First-principles data

| Formula | Symmetry | Method | Remark | Excess enthalpy over a mechanical mixture of C2/m Mg₂Ge₃O₈ and C2/m Mg₂Sn₃O₈ [meV/atom] |
|---|---|---|---|---|
| Mg₂SnGe₂O₈ | C2/m | WC | doubtful: the cell and its end members may not have kept one structure | 15.06 |